Computed values

formula & symmetry & case & theory & work function Φ [eV] \\
\hline
Re4IrN & P-6m2 & (0001) surface & DFT (r2SCAN) & 5.8 \\